DFT results

At the rev-vdW-DF2 on r2SCAN+rVV10 geometries level, one HF molecule in densified amorphous SiO2 (remark: not checked against measurements; the glass is a bond-switching model) shows an insertion energy at the most favorable site (from the gas phase, negative when bound, median across 5 cells) of -0.35 eV. According to r2SCAN+rVV10, one Xe atom in organosilicate glass (SiCOH) with CH3/Si = 1/3 (Si30C10O55H30 model) (remark: not checked against measurements; the glass is a bond-switching model) has an insertion energy at the most favorable site (from the gas phase, negative when bound, median across 5 cells) of -0.28 eV and an energy of solution from the free gas into the most stable site, zero-point energy included (negative if bound, median of 5 simulation cells) of -0.27 eV. According to rev-vdW-DF2 on r2SCAN+rVV10 geometries, one H2O molecule in Si2N2O (amorphous) (remark: not checked against measurements; a learned potential made the glass; for the intact gas, which may also react with the glass) has an insertion energy at the most favorable site (from the gas phase, negative when bound, median across 5 cells) of -0.58 eV. According to r2SCAN+rVV10, one HCl molecule in amorphous sp²-bonded BN (remark: not checked against measurements; the glass is a bond-switching model; for the intact gas, which may also react with the glass) has an insertion energy at the most favorable site (from the gas phase, negative when bound, median across 5 cells) of -0.43 eV and an energy of solution from the free gas into the most stable site, zero-point energy included (negative if bound, median of 5 simulation cells) of -0.38 eV. At the PBE0-D3(BJ) on r2SCAN+rVV10 geometries level, one HCl molecule in fluorinated silica glass (SiOF) at 7 at.% F (simulated as Si36F8O68) (remark: not checked against measurements; the glass is a bond-switching model) shows an insertion energy at the most favorable site (from the gas phase, negative when bound, median across 5 cells) of -0.38 eV. At the r2SCAN on r2SCAN+rVV10 geometries level, one Kr atom in AlN (amorphous) (remark: not checked against measurements; a learned potential made the glass) shows an insertion energy at the most favorable site (from the gas phase, negative when bound, median across 5 cells) of 3.95 eV. At the r2SCAN+rVV10 level, one N2 molecule in ZrO2 (amorphous) (remark: not checked against measurements; a learned potential made the glass; for the intact gas, which may also react with the glass) shows an insertion energy at the most favorable site (from the gas phase, negative when bound, median across 5 cells) of 1.07 eV and an energy of solution from the free gas into the most stable site, zero-point energy included (negative if bound, median of 5 simulation cells) of 1.15 eV. According to r2SCAN on r2SCAN+rVV10 geometries, one NH3 molecule in porous organosilicate glass (SiCOH) with two methyl groups to three Si (modelled as Si27C18O45H54) (remark: not checked against measurements; the glass is a bond-switching model) has an insertion energy at the most favorable site (from the gas phase, negative when bound, median across 5 cells) of -0.22 eV. At the rev-vdW-DF2 on r2SCAN+rVV10 geometries level, one H2 molecule in Si3N4 (amorphous) (remark: not checked against measurements; a learned potential made the glass; for the intact gas, which may also react with the glass) shows an insertion energy at the most favorable site (from the gas phase, negative when bound, median across 5 cells) of 0.08 eV.